DFT results

crystal; symmetry; case; functional; remark; result
GeSi₃; P3m1; uniaxial strain ε = -1.6% along [0001]; GFN1-xTB (tight binding); -; wavenumber of the lowest-lying optical phonon at the Brillouin zone centre (negative if imaginary) 72.80 cm^-1
intermetallic LiCdAuSn; F-43m; -; GGA-PBEsol; -; wavenumber of the lowest-lying optical phonon at the Brillouin zone centre (negative if imaginary) 89.36 cm^-1
intermetallic Al₂Ru; Fm-3m; -; GGA-PBEsol; -; wavenumber of the lowest-lying optical phonon at the Brillouin zone centre (negative if imaginary) 263.3 cm^-1
wurtzite InAs; -; -; r²SCAN+rVV10; -; wavenumber of the lowest-lying optical phonon at the Brillouin zone centre (negative if imaginary) 39.59 cm^-1
lithium silver chloride LiAgCl₂; R-3m; -; PBE+D3(BJ); -; wavenumber of the lowest-lying optical phonon at the Brillouin zone centre (negative if imaginary) 88.31 cm^-1
LiLaCu4Ge4; P4mm; -; MACE-MPA-0 (machine-learned potential); -; wavenumber of the lowest-lying optical phonon at the Brillouin zone centre (negative if imaginary) 42.48 cm^-1
lead calcium titanium oxide PbCaTi₂O₆; Pmm2; -; MACE-MPA-0 (machine-learned potential); doubtful: it relaxed to a cell whose proportions differ from the given one's by over 8%; wavenumber of the lowest-lying optical phonon at the Brillouin zone centre (negative if imaginary) 76.81 cm^-1
cesium mercury fluoride Cs₂HgF₄; I4/mmm; (001)-plane biaxial strain: -1.5%; LDA; -; "wavenumber of the lowest-lying optical phonon at the Brillouin zone centre (negative if imaginary) 49.44 cm^-1; ε∞ (isotropic average) 2.932"
Na2AuP; Cmcm; +1% uniaxial strain along [001]; PET-MAD-S 1.6 (machine-learned potential); -; wavenumber of the lowest-lying optical phonon at the Brillouin zone centre (negative if imaginary) 55.34 cm^-1
magnesium zinc oxide MgZnO₂; R3m; (10-10)-plane biaxial strain: -1.5%; PET-OMAD-S (machine-learned potential); -; wavenumber of the lowest-lying optical phonon at the Brillouin zone centre (negative if imaginary) 110.1 cm^-1
A-type Lu2O3; P-3m1; -1.5% biaxial strain in the (0001) plane; GGA-PBEsol; -; wavenumber of the lowest-lying optical phonon at the Brillouin zone centre (negative if imaginary) 100.5 cm^-1
intermetallic GaAlBi₂; Cm; -; MACE-MPA-0 (machine-learned potential); -; wavenumber of the lowest-lying optical phonon at the Brillouin zone centre (negative if imaginary) 33.81 cm^-1